Crystal; Case; Theory; Remark; Eem for electron capture at q = +2 (vertical, if radiative) [eV]; Vertical optical ionization energy, electron to the conduction band, initial charge state +1 [eV]
monoclinic HfO2; tantalum interstitial, spin state with total moment 1 μB for defect charge +2 and 0 μB for defect charge +1; r²SCAN; such energies were too low in their lab check; 0.57; 2.01